## triclinic cupric tungstate (P-1, No. 2)
derived from Berry phases for the Born charges (r2SCAN+U) results
largest principal Born effective charge of W: 7.92 e